Simulation summary

Formula; Case; Method; Remark; ΔE_rxn (to adsorbed products) [eV]; ΔE_reaction (product adsorbed, most stable form found) [eV]
Mo(110) with 0.9×10¹⁴ F/cm² on its terrace; etch step *MoO + *F → MoOF(g) (the Mo is an adatom, and takes F from the terrace), lateral cell area of 1.12 nm²; r²SCAN+rVV10; not checked against measurements; -0.29; -0.43